Simulation summary

* MoSi2-type Ti2Pd in I4/mmm, tetragonal, Fe on the Pd site (Fe_Pd), 1 out of 9: DFT (PBEsol) (remark: doubtful) substitution energy E_sub 0.88 eV
* C5 Cr1 Mo3 W1 in Amm2, orthorhombic, Co on the Cr site (Co_Cr), 1 out of 5: optPBE-vdW (remark: doubtful: it includes the strain energy of another functional's geometry) substitution energy E_sub 1.64 eV
* N3 Nb4 Ti2 in Cm, monoclinic, Sb on the Nb site (Sb_Nb) (site 3 of 3), 1 out of 12: HSE06 hybrid DFT substitution energy E_sub 3.86 eV
* Ga1 Mg1 Ni1 Sr1 in R3m, rhombohedral, Zr on the Sr site (Zr_Sr), 1 out of 8: GAM (remark: doubtful: it includes the strain energy of another functional's geometry) substitution energy E_sub 0.56 eV
* Cd2 Hg1 S6 Zn3 in P3m1, trigonal, Cl on the S site (Cl_S) (next to 1 Hg and 3 Zn), 1 out of 18: DFT (PBEsol) (remark: doubtful) substitution energy E_sub 0.89 eV
* wurtzite-stannite CZGeS, Te on the S site (Te_S) (site 2 of 3), 1 out of 16: HSE06 hybrid DFT substitution energy E_sub 1.12 eV
* Ca1 La3 Se4 in Cmmm, orthorhombic, P on the Se site (P_Se) (next to 2 Ca and 4 La), 1 out of 16: r2SCAN meta-GGA substitution energy E_sub 0.60 eV
* skutterudite iridium triarsenide, Ru on the Ir site (Ru_Ir), 1 out of 8: HSE06 hybrid DFT (remark: doubtful: it includes the strain energy of another functional's geometry) substitution energy E_sub 1.02 eV
* Al1 Hf1 Pd5 in P4/mmm, tetragonal, Pt on the Pd site (Pt_Pd) (12-fold site), 1 out of 20: PET-MAD-S 1.6 (machine-learned potential) substitution energy E_sub -0.41 eV
* In4 Rh2 Sc3 in P-6, hexagonal, Al on the In site (Al_In) (12-fold site), 1 out of 12: PET-OMat-S (machine-learned potential) substitution energy E_sub -0.44 eV
* stannite CZGeSe, Sn on the Zn site (Sn_Zn), 1 out of 4: r²SCAN+rVV10 substitution energy E_sub 2.00 eV
* Cu1 In1 La1 in P31m, trigonal, Pb on the In site (Pb_In), 1 out of 9: DFT (PBEsol) substitution energy E_sub 0.14 eV
* Cl6 K2 Sn1 Sr1 in R3, rhombohedral, Na on the K site (Na_K) (site 2 of 2), 1 out of 6: rMS-RPBEl (remark: doubtful: it includes the strain energy of another functional's geometry) substitution energy E_sub 0.46 eV
* gamma2-Mn5Al8, Si on the Mn site (Si_Mn) (next to 6 Al and 6 Mn), 1 out of 10: r2SCAN meta-GGA substitution energy E_sub 0.02 eV
* alpha-NiMoO4 in C2/m, In substituting for Ni (site 2 of 2), 1 in 4: DFT (PBEsol) substitution energy E_sub -0.85 eV
* barium zirconium oxide in I4/mcm, tetragonal, Br on the O site (Br_O) (6-fold site), 1 out of 24: HSE06 hybrid DFT (remark: doubtful: it includes the strain energy of another functional's geometry) substitution energy E_sub 6.20 eV
* Zn3STe2 in C222, Cd substituting for Zn (next to 4 Te), 1 in 12: DFT (PBEsol) substitution energy E_sub 0.22 eV
* RhNi2Zn3 in P4/mmm, Pt substituting for Ni, 1 in 8: PET-OMat-S (machine-learned potential) substitution energy E_sub -0.58 eV
* Ag1 Al1 S1 Se1 in I212121, orthorhombic, Ga on the Al site (Ga_Al), 1 out of 8: HSE06 hybrid DFT (remark: doubtful: it includes the strain energy of another functional's geometry) substitution energy E_sub 0.93 eV
* cupric sulfate, N on the O site (N_O) (1-fold site) in a sheet, 1 out of 16: r²SCAN+D3(BJ)-ATM (remark: not the ground state) substitution energy E_sub 3.99 eV
* chalcopyrite cadmium tin diphosphide, Ti on the Sn site (Ti_Sn), 1 out of 8: DFT (PBEsol) substitution energy E_sub -0.60 eV
* Ir2 La1 Sc1 Ti1 in I-4m2, tetragonal, Zr on the Sc site (Zr_Sc), 1 out of 5: HSE06 hybrid DFT substitution energy E_sub 0.18 eV
* Cs1 F3 Na2 in Immm, orthorhombic, S on the F site (S_F) (6-fold site), 1 out of 15: SevenNet-0 (machine-learned potential) substitution energy E_sub 5.16 eV
* Ge2 Hf1 Ta2 Ti1 in I4mm, tetragonal, Sc on the Ta site (Sc_Ta), 1 out of 10: DFT (PBEsol) substitution energy E_sub 0.26 eV